Simulation summary

Compound; System; Theory; Remark; Result
bare TiN(100) surface; dicarbonyl(methylcyclopentadienyl)(nitrosyl)molybdenum adsorbed, 1.16 nm² cell; r2SCAN+rVV10; -; "shortest distance from the molecule's N to the surface's Ti 1.99 Å; shortest distance from the molecule's O to the surface's Ti 2.03 Å; elongation of the molecule's most stretched N-O bond on adsorption 11 %; net Bader charge of the adsorbed molecule -1.47 e"
amorphous TiO₂ surface with an OH density of 4.1 nm⁻²; tetrakis(dimethylamido)titanium adsorbed, 1.46 nm² cell; r2SCAN+rVV10; one patch of a glass that a learned potential made; "shortest distance from the molecule's N to the surface's Ti 2.21 Å; shortest distance from the molecule's Ti to the surface's O 2.16 Å; elongation of the molecule's most stretched Ti-N bond on adsorption 10 %; net Bader charge of the adsorbed molecule 0.29 e"